First-principles data

barium gold antimonide (BaAuSb3) (P21/m, No. 11) by r2SCAN+rVV10 → Sb 5p orbital occupancy per atom 3.6, Sb 5p-band center vs. E_F (occupied states) -3.12 eV